Compound  Case  Method  Remark  s-orbital spin population in the atom's PAW sphere [electrons]  p component of the local spin magnetization in the PAW sphere [electrons]  d contribution to the atomic spin moment inside the PAW sphere [electrons]
amorphous InGaZnO4 of low density (5.24 g/cm³)  Zn atom (neighbours O at 1.89, 1.92 and 1.92 Å; H at 1.68 Å; nearest metal Ga at 2.82 Å; 1.68 Å from the defect) at an O vacancy holding two H (charge +1; as two H on metals; the missing O was bonded to 2 In and 2 Zn; nearest metals In at 2.0 Å, In at 2.2 Å, Zn at 2.2 Å, Zn at 2.3 Å and Ga at 3.4 Å)  r2SCAN meta-GGA  a learned potential made the glass; this form is never the stable one in HSE06  -0.009  0.015  0.085